Calculated properties

With r2SCAN+U, we obtain for Mg4Mn5(AsO4)6 [C2] (element: Mg) a computed band gap after complete Mg removal of 0.13 eV.